[r2SCAN shifted to the HSE06 gap] RbNp(PO4)2 [C2/m, monoclinic]: threshold energy for direct absorption of 1 per micrometer = 3.23 eV, computed energy difference ΔE (absorption onset minus band gap) = 0.21 eV, threshold energy for direct absorption of 10 per micrometer = 4.12 eV, α_direct at λ = 589 nm = 0.00 per μm, ideal solar conversion efficiency of a 0.5 micron thick PV cell without phonon-assisted absorption = 2.5 %
[r2SCAN meta-GGA] Co2Ni2Pt5 [C2/m, monoclinic]: computed bandgap = 0.00 eV
[r2SCAN+rVV10] C14H38N4NiO10 [P-1, triclinic]: computed bandgap = 1.25 eV
[r2SCAN meta-GGA] BaGa2O4 [Cc, monoclinic]: energy above the ground-state hull = 58 meV atom⁻¹, atomisation energy per atom = 5.12 eV per atom, density = 4.97 g/cm^3
[r2SCAN+rVV10] TlPdPaSe3 [Cmcm, orthorhombic]: formation energy from the elements = -1.11 eV per atom
[r2SCAN meta-GGA] Hf2CoRh [P4/mmm]: d_NN(Hf–Co) = 2.79 Å, d_NN(Hf–Rh) = 2.79 Å
[r2SCAN meta-GGA] rhombohedral NaNbO3 [R3c, rhombohedral]: conduction-band effective mass parallel to the ab plane = 1.4 mₑ, effective electron mass in the c direction = 1.0 mₑ
[r2SCAN + SOC] Zr2MnCoIr2Al2 [P-4m2, tetragonal]: magnetic anisotropy constant K = -4.18 MJ/m³, anisotropy energy E_ani = -1.6 meV per magnetic atom, magnetization due to electron spin = 0.19 T
[r2SCAN meta-GGA] Rb2ReH9 [P-62m, hexagonal]: energy above the ground-state hull = 0.0 meV atom⁻¹, atomisation energy per atom = 2.83 eV per atom, density = 3.72 g/cm^3, formation energy E_f calculated with spin–orbit coupling (SOC) = -0.314 eV per atom
[HSE06 hybrid DFT] ZnBeTe2 [Pmn2_1, orthorhombic]: computed bandgap = 2.57 eV
[r2SCAN meta-GGA] NaH2PO4·2H2O [P2_12_12_1, orthorhombic]: B/G = 1.97, speed of longitudinal sound waves = 4.82 km s⁻¹, transverse wave speed c_T = 2.65 km s⁻¹, mean sound velocity v_m = 2.95 km s⁻¹, T_Debye = 416 K, minimum lattice contribution to the thermal conductivity = 1.3 W/(m·K)
[r2SCAN meta-GGA] BaPt2AlSn [P21/m]: bulk resistivity times mean free path along the axis where the product is largest = 24.4 ×10⁻¹⁶ Ω m²